Calculated properties

Formula; Space group; Method; E_form [eV atom⁻¹]
AlTa5P2; I4/mcm; DFT (r2SCAN); -0.7
Ba3ScSn2O9; P-3m1; DFT (r2SCAN); -2.7
Ac2O(CN2)2; C2/c; DFT (r2SCAN); -1.5
Bi3SnRh4Sr2; P-4m2; DFT (r2SCAN); -0.5